At the revPBE level, the (110) facet of tetragonal CdHgNaSc in P4mm (4.9 Å film) shows an electronic DOS in a window of about ±0.2 eV centered on the Fermi energy of 0.992 states/eV per atom.

According to DFT (PBE), the (100) facet of monoclinic TiW<sub>4</sub> in C2/m (19.2 Å film) has an electronic DOS in a window of about ±0.2 eV centered on the Fermi energy of 0.737 states/eV per atom.

At the DFT-LDA level, the (010) facet of orthorhombic ordered W<sub>0.4</sub>Mo<sub>0.6</sub> in Fmmm (8.9 Å film) (remark: doubtful) shows an electronic DOS in a window of about ±0.2 eV centered on the Fermi energy of 0.889 states/eV per atom.

According to DFT (PBE), VSi in Amm2 has an electronic DOS in a window of about ±0.2 eV centered on the Fermi energy of 0.563 states/eV per atom and an average electron speed at the Fermi level of 4.346 10⁵ m/s.

At the DFT (PBEsol) level, the (110) facet of tetragonal Al<sub>2</sub>CuRu in P4/mmm (8.6 Å film) shows an electronic DOS in a window of about ±0.2 eV centered on the Fermi energy of 0.393 states/eV per atom.

At the DFT (PBEsol) level, the (100) facet of orthorhombic AgCu<sub>2</sub>Sn in Pmn2<sub>1</sub> (8.9 Å film) shows an electronic DOS in a window of about ±0.2 eV centered on the Fermi energy of 0.298 states/eV per atom.

According to DFT (PBE), the (100) facet of monoclinic Ni<sub>7</sub>RuSi<sub>4</sub> in C2/m (10.1 Å film) has an electronic DOS in a window of about ±0.2 eV centered on the Fermi energy of 0.619 states/eV per atom.

According to PW91, the (111) surface of CaSr3 in Pm-3m (6.8 Å film) (remark: doubtful) has an electronic DOS in a window of about ±0.2 eV centered on the Fermi energy of 0.799 states/eV per atom.

At the DFT-LDA level, the (110) facet of monoclinic Na<sub>3</sub>Pb<sub>2</sub> in C2/m (10.1 Å film) (remark: doubtful) shows an electronic DOS in a window of about ±0.2 eV centered on the Fermi energy of 0.425 states/eV per atom.

According to DFT-LDA, the (110) surface of Al2Ru in Fm-3m (4.1 Å film) has an electronic DOS in a window of about ±0.2 eV centered on the Fermi energy of 0.439 states/eV per atom.

According to DFT-LDA, the (11-20) facet of rhombohedral AlCu in R-3m (8.2 Å film) has an electronic DOS in a window of about ±0.2 eV centered on the Fermi energy of 0.448 states/eV per atom.

At the MS2 level, a (10-10) film of Zn (about 11 Å thick) shows an electronic DOS in a window of about ±0.2 eV centered on the Fermi energy of 0.277 states/eV per atom.